Computed values

- rhombohedral iron chromium oxide (FeCrO3) (R-3): r2SCAN+U and HSE06 centre of the most intense infrared absorption band 473 cm⁻¹, IIR of the strongest band 1954 km/mol, sum of IR intensities 4552 km/mol, highest longitudinal-optic (LO) polar mode frequency 702 cm⁻¹
- rhombohedral Sc6SeO12 (R-3): r2SCAN meta-GGA Sc-projected ⟨ωph⟩ 279 cm⁻¹, Se-projected ⟨ωph⟩ 322 cm⁻¹, O-projected ⟨ωph⟩ 456 cm⁻¹